We ran r2SCAN+rVV10 on Bi4AgTe7 (No. 164) and found that its 11 component of the elastic stiffness tensor in Voigt notation is 47.9 GPa, its 12 component of the elastic stiffness tensor in Voigt notation is 38.8 GPa, its 13 component of the elastic stiffness tensor in Voigt notation is 21.5 GPa, its 33 component of the elastic stiffness tensor in Voigt notation is 35.8 GPa, its 44 component of the elastic stiffness tensor in Voigt notation is 7.4 GPa and its 14 component of the elastic stiffness tensor in Voigt notation is -5.8 GPa.
We ran r2SCAN+U on Re3CoLa5O16 (No. 2) and found that its 45 component of the elastic stiffness tensor in Voigt notation is 5.1 GPa, its 46 component of the elastic stiffness tensor in Voigt notation is 3.3 GPa and its 56 component of the elastic stiffness tensor in Voigt notation is 5.0 GPa.
When AlYLa (No. 187) is calculated with DFT-r2SCAN, the 11 component of the elastic stiffness tensor in Voigt notation is 90.3 GPa, the 12 component of the elastic stiffness tensor in Voigt notation is 41.5 GPa, the 13 component of the elastic stiffness tensor in Voigt notation is 22.3 GPa, the 33 component of the elastic stiffness tensor in Voigt notation is 75.2 GPa and the 44 component of the elastic stiffness tensor in Voigt notation is 33.5 GPa.
When IrZn4 (C2/c) is calculated with DFT-r2SCAN, the 11 component of the elastic stiffness tensor in Voigt notation is 255 GPa, the 12 component of the elastic stiffness tensor in Voigt notation is 97.2 GPa, the 13 component of the elastic stiffness tensor in Voigt notation is 86.7 GPa, the 22 component of the elastic stiffness tensor in Voigt notation is 219 GPa, the 23 component of the elastic stiffness tensor in Voigt notation is 98.6 GPa and the 33 component of the elastic stiffness tensor in Voigt notation is 210 GPa.
When GaAg2Se3 (No. 9) is calculated with r2SCAN+rVV10, the 44 component of the elastic stiffness tensor in Voigt notation is 3.7 GPa, the 55 component of the elastic stiffness tensor in Voigt notation is 10.6 GPa, the 66 component of the elastic stiffness tensor in Voigt notation is 11.2 GPa, the 15 component of the elastic stiffness tensor in Voigt notation is 6.2 GPa, the 25 component of the elastic stiffness tensor in Voigt notation is -4.0 GPa and the 35 component of the elastic stiffness tensor in Voigt notation is -0.3 GPa.
When SnZnNi2 (No. 225) is calculated with DFT-r2SCAN, the 11 component of the elastic stiffness tensor in Voigt notation is 177 GPa, the 12 component of the elastic stiffness tensor in Voigt notation is 146 GPa and the 44 component of the elastic stiffness tensor in Voigt notation is 76.4 GPa.
When C8H5N4NaO4 (P-1) is calculated with r2SCAN+rVV10, the 11 component of the elastic stiffness tensor in Voigt notation is 25.3 GPa, the 12 component of the elastic stiffness tensor in Voigt notation is 9.4 GPa, the 13 component of the elastic stiffness tensor in Voigt notation is 11.9 GPa, the 22 component of the elastic stiffness tensor in Voigt notation is 48.8 GPa, the 23 component of the elastic stiffness tensor in Voigt notation is 24.1 GPa and the 33 component of the elastic stiffness tensor in Voigt notation is 33.9 GPa.
When Al3Dy2Si2 (No. 12) is calculated with DFT-r2SCAN, the 11 component of the elastic stiffness tensor in Voigt notation is 199 GPa, the 12 component of the elastic stiffness tensor in Voigt notation is 53.6 GPa, the 13 component of the elastic stiffness tensor in Voigt notation is 31.2 GPa, the 22 component of the elastic stiffness tensor in Voigt notation is 175 GPa, the 23 component of the elastic stiffness tensor in Voigt notation is 65.9 GPa and the 33 component of the elastic stiffness tensor in Voigt notation is 173 GPa.